r2SCAN+rVV10 run on arsenic triselenide (As4Se6) (Fd-3m, no. 227) finished: ρ_calc = 3.48 g/cm^3, energy above the lowest-energy combination of other phases = 145 meV/atom, E_coh = 2.84 eV atom⁻¹ [expt.: As4Se6 (amorphous): density = 4.6 g/cm³; As4Se6 (phase not stated): cohesive energy = 2.93 eV per atom (heats of formation)]
r2SCAN run on InHf2TaO8 (indium hafnium tantalum oxide) (C2/c, no. 15) finished: ρ_calc = 8.86 g/cm^3, energy above the lowest-energy combination of other phases = 34 meV/atom, E_coh = 7.00 eV atom⁻¹
r2SCAN run on Hf3Si7 (hafnium silicide) (Cmcm, no. 63) finished: ρ_calc = 7.53 g/cm^3, energy above the lowest-energy combination of other phases = 53 meV/atom, E_coh = 5.64 eV atom⁻¹, N(EF) = 0.23 per eV per atom
r2SCAN+rVV10 run on LiSb3O8 (Cmmm, no. 65) finished: ρ_calc = 6.22 g/cm^3, energy above the lowest-energy combination of other phases = 19 meV/atom, E_coh = 4.44 eV atom⁻¹
PBEsol run on Li-Ca-Hf-Pd compound LiCaHfPd (P4/nmm, no. 129) finished: ρ_calc = 6.24 g/cm^3, N(EF) = 0.61 per eV per atom
r2SCAN run on Sr2GaNbO6 (strontium gallium niobium oxide) (I4/m, no. 87) finished: ρ_calc = 5.88 g/cm^3, energy above the lowest-energy combination of other phases = -28 meV/atom, E_coh = 5.97 eV atom⁻¹
r2SCAN+rVV10 run on K2Mg2Te3 (potassium magnesium telluride) (I-4m2, no. 119) finished: ρ_calc = 3.51 g/cm^3, energy above the lowest-energy combination of other phases = 69 meV/atom, E_coh = 2.96 eV atom⁻¹
r2SCAN+rVV10 run on Ba-Ni-Pd compound Ba3NiPd (R3m, no. 160) finished: ρ_calc = 4.80 g/cm^3, E_coh = 3.37 eV atom⁻¹, N(EF) = 1.007 per eV per atom
r2SCAN+rVV10 run on Hf7Rh8Hg3Cd2 (P4/mmm) finished: ρ_calc = 13.23 g/cm^3, energy above the lowest-energy combination of other phases = 41 meV/atom, E_coh = 5.59 eV atom⁻¹, N(EF) = 0.57 per eV per atom
r2SCAN+rVV10 run on Na3AlTe3 (sodium aluminum telluride) (C2/c, no. 15) finished: ρ_calc = 3.52 g/cm^3, energy above the lowest-energy combination of other phases = 13 meV/atom, E_coh = 3.04 eV atom⁻¹
r2SCAN run on barium hydride (BaH2) (Pnma, no. 62) finished: ρ_calc = 4.17 g/cm^3, energy above the lowest-energy combination of other phases = -225 meV/atom, E_coh = 2.87 eV atom⁻¹ [expt.: density = 4.21 g/cm³ (298 K)]
rev-vdW-DF2 run on MgGeBr4 (R-3m, no. 166) finished: ρ_calc = 4.10 g/cm^3, energy above the lowest-energy combination of other phases = 4 meV/atom
r2SCAN+rVV10 run on lorandite (TlAsS2) finished: ρ_calc = 5.54 g/cm^3, energy above the lowest-energy combination of other phases = -23 meV/atom, E_coh = 3.22 eV atom⁻¹ [expt.: density = 5.53 g/cm³ (lorandite)]
rev-vdW-DF2 run on titanium tritelluride (TiTe3) (P63/mcm, no. 193) finished: ρ_calc = 6.31 g/cm^3, energy above the lowest-energy combination of other phases = 156 meV/atom, N(EF) = 0.85 per eV per atom
r2SCAN run on scheelite-type calcium molybdate (I41/a, no. 88) finished: ρ_calc = 4.27 g/cm^3, energy above the lowest-energy combination of other phases = -186 meV/atom, E_coh = 5.93 eV atom⁻¹ [expt.: density = 4.256 g/cm³ (powellite, tetragonal, X-ray)]
PBE run on TiRe (Pm-3m) finished: ρ_calc = 12.83 g/cm^3, energy above the lowest-energy combination of other phases = -103 meV/atom, E_coh = 6.94 eV atom⁻¹, N(EF) = 0.72 per eV per atom